DFT results

formula	symmetry	functional	bulk modulus [GPa]
titanium vanadium germanide (TiVGe₄)	F222, orthorhombic	revPBE	105